Simulation summary

r²SCAN with HSE06 band edges run on film of Ni4B3 on β-Ga2O3(100) (remark: this method failed its lab check) finished: Schottky barrier to the conduction band = 0.34 eV, Schottky barrier to the valence band = 3.84 eV
r²SCAN with HSE06 band edges run on film of PtBi2 on InGaAs2(001) (remark: this method failed its lab check) finished: Schottky barrier to the conduction band = 0.15 eV, Schottky barrier to the valence band = 0.37 eV
r²SCAN+rVV10 with HSE06 band edges run on NbP(101) (I41md) contact to TlSe(110) (I4/mcm) (remark: this method failed a lab check: a barrier's change between two metals on one substrate) finished: Schottky barrier to the conduction band = 0.38 eV, Schottky barrier to the valence band = 0.14 eV
r²SCAN+rVV10 with HSE06 band edges run on Cmcm CaAg(001) on P4/nmm SrTiN2(001) (remark: this method failed a lab check: a barrier's change between two metals on one substrate) finished: Schottky barrier to the conduction band = 0.14 eV, Schottky barrier to the valence band = 1.77 eV
r²SCAN+rVV10 with HSE06 band edges run on Pm-3m NbRh3(110) on P21/m TiS3(10-1) (remark: this method failed a lab check: a barrier's change between two metals on one substrate) finished: Schottky barrier to the conduction band = 0.25 eV, Schottky barrier to the valence band = 0.84 eV
r²SCAN+rVV10 with HSE06 band edges run on AuSn(0001) (P63/mmc) contact to Bi2Ti4O11(100) (C2/c) (remark: this method failed a lab check: a barrier's change between two metals on one substrate) finished: Schottky barrier to the conduction band = 0.72 eV, Schottky barrier to the valence band = 2.84 eV
r²SCAN+rVV10 with HSE06 band edges run on PdSb2(100) (Pa-3) contact to Ca2GeO4(101) (Pnma) (remark: this method failed a lab check: a barrier's change between two metals on one substrate) finished: Schottky barrier to the conduction band = 2.30 eV, Schottky barrier to the valence band = 3.16 eV
r²SCAN with HSE06 band edges run on C49-TiSi2 on Si(001), with segregated Au (remark: this method failed its lab check) finished: Schottky barrier to the conduction band = 0.84 eV, Schottky barrier to the valence band = 0.28 eV